{"compound": "PbCdCl4", "space_group": "C2/m", "method": "r2SCAN+rVV10 shifted to the HSE06 gap", "refractive index in the long-wavelength limit": 1.97, "optical permittivity ε_opt": 3.86, "optical constant n at 589 nm": 2.02, "double refraction at long wavelengths": 0.108, "optical birefringence at 589 nm": 0.118, "ν_d": 26}
{"compound": "Cs4Na2BiP", "space_group": "P-6m2", "method": "r2SCAN+rVV10 shifted to the HSE06 gap", "refractive index in the long-wavelength limit": 2.72, "optical permittivity ε_opt": 7.40, "optical constant n at 589 nm": 3.11, "double refraction at long wavelengths": 0.111, "optical birefringence at 589 nm": 0.221, "lowest photon energy with direct absorption coefficient α_dir ≥ 1 μm⁻¹ [eV]": 1.13}